r2SCAN + SOC gives Cu2ScInO4 [P-3m1] (remark: The undoped crystal's own electrons and holes change the coefficient by 10 μV/K or more up to 10¹⁹ per cm³ at 900 K, and the second set's often at heavier doping and lower temperature too. Those values hang on the gap, and on giving electrons and holes the same relaxation time. r2SCAN usually makes a gap too narrow. HSE06 gives these bands a gap of 2.10 eV) an intrinsic Seebeck coefficient at 600 K with DOS scattering of -830 μV/K and an intrinsic Seebeck coefficient at 900 K with DOS scattering of -552 μV/K. r2SCAN + SOC gives La2ZnPdO6 [P2_1/c, no. 14] an intrinsic Seebeck coefficient at 900 K with DOS scattering of -833 μV/K. r2SCAN + SOC gives Ca4Hf4O11 [Pm] (remark: The undoped crystal's own electrons and holes change the coefficient by 10 μV/K or more up to 10¹⁸ per cm³ at 900 K, and the second set's often at heavier doping and lower temperature too. Those values hang on the gap, and on giving electrons and holes the same relaxation time. r2SCAN usually makes a gap too narrow. HSE06 gives these bands a gap of 1.52 eV) an intrinsic Seebeck coefficient at 600 K with DOS scattering of 386 μV/K and an intrinsic Seebeck coefficient at 900 K with DOS scattering of 280 μV/K. r2SCAN + SOC gives La3NS3 [Pnma, no. 62] an intrinsic Seebeck coefficient at 900 K with DOS scattering of -918 μV/K. r2SCAN + SOC gives Sr4Bi2O [P21/m] (remark: The undoped crystal's own electrons and holes change the coefficient by 10 μV/K or more up to 10¹⁹ per cm³ at 600 K and up to 10²⁰ at 900 K, and the second set's often at heavier doping and lower temperature too. Those values, of which some even have their sign reversed, hang on the gap, and on giving electrons and holes the same relaxation time. r2SCAN usually makes a gap too narrow. HSE06 gives these bands a gap of 0.14 eV) an intrinsic Seebeck coefficient at room temperature with DOS scattering of -296 μV/K, an intrinsic Seebeck coefficient at 600 K with DOS scattering of -168 μV/K and an intrinsic Seebeck coefficient at 900 K with DOS scattering of -121 μV/K. r2SCAN + SOC gives TlTmS2 [R-3m, no. 166] an intrinsic Seebeck coefficient at 900 K with DOS scattering of 782 μV/K. r2SCAN + SOC predicts that SrCaAgBi [F-43m, no. 216] (remark: The undoped crystal's own electrons and holes change the coefficient by 10 μV/K or more up to 10¹⁹ per cm³ at 300 K, up to 10²⁰ at 600 K and up to 10²⁰ at 900 K, and the second set's often at heavier doping and lower temperature too. Those values, of which some even have their sign reversed, hang on the gap, and on giving electrons and holes the same relaxation time. r2SCAN usually makes a gap too narrow. HSE06 gives these bands a gap of 0.05 eV) has an intrinsic Seebeck coefficient at room temperature with DOS scattering of 80 μV/K, an intrinsic Seebeck coefficient at 600 K with DOS scattering of 58 μV/K and an intrinsic Seebeck coefficient at 900 K with DOS scattering of 53 μV/K. r2SCAN + SOC predicts that LuAuSi [P-6m2, no. 187] (remark: The undoped crystal's own electrons and holes change the coefficient by 10 μV/K or more up to 10²⁰ per cm³ at 300 K, up to 10²⁰ at 600 K and up to 10²¹ at 900 K, and the second set's often at heavier doping and lower temperature too. Those values, of which some even have their sign reversed, hang on the overlap, and on giving electrons and holes the same relaxation time. r2SCAN can close a real gap. HSE06 gives these bands no gap) has an intrinsic Seebeck coefficient at room temperature with DOS scattering of 54 μV/K, an intrinsic Seebeck coefficient at 600 K with DOS scattering of 67 μV/K and an intrinsic Seebeck coefficient at 900 K with DOS scattering of 59 μV/K. r2SCAN + SOC predicts that Mg2Cd3TeS4 [I-4m2] has an intrinsic Seebeck coefficient at 900 K with DOS scattering of -714 μV/K. HSE06 + SOC gives SbAsTe3 [C2/m, no. 12] an intrinsic Seebeck coefficient at room temperature with DOS scattering of 432 μV/K, an intrinsic Seebeck coefficient at 600 K with DOS scattering of 105 μV/K and an intrinsic Seebeck coefficient at 900 K with DOS scattering of -15 μV/K. r2SCAN + SOC predicts that AgCd2InSe4 [I-42m, no. 121] (remark: The undoped crystal's own electrons and holes change the coefficient by 10 μV/K or more up to 10¹⁹ per cm³ at 900 K, and the second set's often at heavier doping and lower temperature too. Those values hang on the gap, and on giving electrons and holes the same relaxation time. r2SCAN usually makes a gap too narrow. HSE06 gives these bands a gap of 1.13 eV) has an intrinsic Seebeck coefficient at 600 K with DOS scattering of -518 μV/K and an intrinsic Seebeck coefficient at 900 K with DOS scattering of -331 μV/K. HSE06 + SOC predicts that SrAg2SiSe4 [I222, no. 23] has an intrinsic Seebeck coefficient at 600 K with DOS scattering of -428 μV/K and an intrinsic Seebeck coefficient at 900 K with DOS scattering of -277 μV/K. r2SCAN + SOC predicts that AgIn3Sb2Te2 [P-4m2] (remark: The undoped crystal's own electrons and holes change the coefficient by 10 μV/K or more up to 10¹⁹ per cm³ at 300 K, up to 10¹⁹ at 600 K and up to 10²⁰ at 900 K, and the second set's often at heavier doping and lower temperature too. Those values, of which some even have their sign reversed, hang on the gap, and on giving electrons and holes the same relaxation time. r2SCAN usually makes a gap too narrow. HSE06 gives these bands a gap of 0.27 eV) has an intrinsic Seebeck coefficient at room temperature with DOS scattering of -64 μV/K, an intrinsic Seebeck coefficient at 600 K with DOS scattering of -42 μV/K and an intrinsic Seebeck coefficient at 900 K with DOS scattering of -32 μV/K. r2SCAN + SOC gives CsCuS4 [P2_12_12_1, no. 19] (remark: The holes are so heavy that they may hop rather than move in bands, which the calculation assumes) an intrinsic Seebeck coefficient at 900 K with DOS scattering of -290 μV/K. r2SCAN + SOC predicts that CuGaTeSe [R3m, no. 160] (remark: The undoped crystal's own electrons and holes change the coefficient by 10 μV/K or more up to 10²⁰ per cm³ at 300 K, up to 10²¹ at 600 K and up to 10²¹ at 900 K, and the second set's often at heavier doping and lower temperature too. Those values, of which some even have their sign reversed, hang on the overlap, and on giving electrons and holes the same relaxation time. r2SCAN can close a real gap. HSE06 gives these bands no gap) has an intrinsic Seebeck coefficient at room temperature with DOS scattering of -21 μV/K, an intrinsic Seebeck coefficient at 600 K with DOS scattering of -26 μV/K and an intrinsic Seebeck coefficient at 900 K with DOS scattering of -29 μV/K. HSE06 + SOC gives Pt9Cu3B5 [P-62m, no. 189] an intrinsic Seebeck coefficient at room temperature with DOS scattering of -10 μV/K, an intrinsic Seebeck coefficient at 600 K with DOS scattering of -19 μV/K and an intrinsic Seebeck coefficient at 900 K with DOS scattering of -25 μV/K. r2SCAN + SOC gives YRh3Si2 [Imma, no. 74] (remark: The undoped crystal's own electrons and holes change the coefficient by 10 μV/K or more up to 10²¹ per cm³ at 300 K, up to 10²¹ at 600 K and up to 10²¹ at 900 K, and the second set's often at heavier doping and lower temperature too. Those values hang on the overlap, and on giving electrons and holes the same relaxation time) an intrinsic Seebeck coefficient at room temperature with DOS scattering of -6 μV/K, an intrinsic Seebeck coefficient at 600 K with DOS scattering of -6 μV/K and an intrinsic Seebeck coefficient at 900 K with DOS scattering of -5 μV/K. r2SCAN + SOC gives Sn3As4 [P-43m, no. 215] (remark: The undoped crystal's own electrons and holes change the coefficient by 10 μV/K or more up to 10¹⁹ per cm³ at 900 K, and the second set's often at heavier doping and lower temperature too. Those values hang on the gap, and on giving electrons and holes the same relaxation time. r2SCAN usually makes a gap too narrow. HSE06 gives these bands a gap of 1.09 eV) an intrinsic Seebeck coefficient at 600 K with DOS scattering of -658 μV/K and an intrinsic Seebeck coefficient at 900 K with DOS scattering of -436 μV/K. r2SCAN + SOC gives Lu3BiO3 [C2/m, no. 12] (remark: The undoped crystal's own electrons and holes change the coefficient by 10 μV/K or more up to 10¹⁸ per cm³ at 300 K, up to 10¹⁹ at 600 K and up to 10²⁰ at 900 K, and the second set's often at heavier doping and lower temperature too. Those values hang on the gap, and on giving electrons and holes the same relaxation time. r2SCAN usually makes a gap too narrow. HSE06 gives these bands a gap of 0.48 eV) an intrinsic Seebeck coefficient at room temperature with DOS scattering of 491 μV/K, an intrinsic Seebeck coefficient at 600 K with DOS scattering of 289 μV/K and an intrinsic Seebeck coefficient at 900 K with DOS scattering of 229 μV/K. r2SCAN + SOC predicts that β-MoGe2 [I4/mmm] (remark: The undoped crystal's own electrons and holes change the coefficient by 10 μV/K or more up to 10²⁰ per cm³ at 300 K, up to 10²¹ at 600 K and up to 10²¹ at 900 K, and the second set's often at heavier doping and lower temperature too. Those values, of which some even have their sign reversed, hang on the overlap, and on giving electrons and holes the same relaxation time. HSE06 gives these bands no gap) has an intrinsic Seebeck coefficient at room temperature with DOS scattering of 19 μV/K, an intrinsic Seebeck coefficient at 600 K with DOS scattering of 6 μV/K and an intrinsic Seebeck coefficient at 900 K with DOS scattering of -14 μV/K. r2SCAN + SOC predicts that half-Heusler TaPtGa (remark: The undoped crystal's own electrons and holes change the coefficient by 10 μV/K or more up to 10¹⁸ per cm³ at 900 K, and the second set's often at heavier doping and lower temperature too. Those values hang on the gap, and on giving electrons and holes the same relaxation time. HSE06 gives these bands a gap of 1.49 eV) has an intrinsic Seebeck coefficient at 600 K with DOS scattering of -683 μV/K and an intrinsic Seebeck coefficient at 900 K with DOS scattering of -485 μV/K. HSE06 + SOC gives BeGeSb2 [I-42d] an intrinsic Seebeck coefficient at room temperature with DOS scattering of 222 μV/K, an intrinsic Seebeck coefficient at 600 K with DOS scattering of 90 μV/K and an intrinsic Seebeck coefficient at 900 K with DOS scattering of 66 μV/K. r2SCAN + SOC predicts that TlSmSe2 [R-3m] has an intrinsic Seebeck coefficient at 900 K with DOS scattering of 737 μV/K. r2SCAN + SOC predicts that Zr2FePtSb2 [I-42d, no. 122] (remark: The undoped crystal's own electrons and holes change the coefficient by 10 μV/K or more up to 10¹⁸ per cm³ at 900 K, and the second set's often at heavier doping and lower temperature too. Those values hang on the gap, and on giving electrons and holes the same relaxation time. HSE06 gives these bands a gap of 1.54 eV) has an intrinsic Seebeck coefficient at 600 K with DOS scattering of 34 μV/K and an intrinsic Seebeck coefficient at 900 K with DOS scattering of -28 μV/K.